Simulation summary

gaseous Mg(NH2)(OiPr)⁺, doublet, cation of: amido(isopropoxo)magnesium by ωB97X-D3(BJ) → Mg–N distance 2.093 Å, Mg–O distance 1.718 Å, N–Mg–O valence angle 177 deg
gaseous Mg(guan)2, guan: N,N'-diisopropyl-2-dimethylamidoguanidinato by PBE0-D3(BJ) → Mg-L bond length (L bound through N) 2.049 Å, IAO net atomic charge on the central magnesium atom 1.57 e, central-atom Mg charge from Bader charge analysis 1.71 e
gaseous Mg(NH2)(OiPr), name: amido(isopropoxo)magnesium by ωB97X-D3(BJ) → Mg–N distance 1.885 Å, Mg–O distance 1.768 Å, N–Mg–O valence angle 179 deg
Cu (space group Fm-3m, cubic), Mg_Cu-N_i pair, supercell size: 108 sites by r2SCAN → Mg–N distance in the lowest-energy configuration found 2.00 Å